Simulation summary

| crystal | symmetry | theory | result |
|---|---|---|---|
| NaNpO5C | Pmn21 | DFT (r2SCAN) | magnitude of the Np spin magnetic moment with spin-orbit coupling 1.49 Bohr magnetons; total spin mag. moment incl. SO coupling 1.93 μB per formula unit |
| SrCo3Ga2 | P6/mmm | DFT (r2SCAN) | magnetization 0.42 T; spin polarization at the Fermi level -35 % |
| Ga3AuHf2 | Cm | DFT (r2SCAN) | mean Bader charge on hafnium atoms 1.46 e; mean Bader charge on gold atoms -1.50 e; mean Bader charge on gallium atoms -0.48 e |
| Ta2Mn3S8 | Pbam | DFT (r2SCAN) | formation energy per atom -1.0 eV per atom |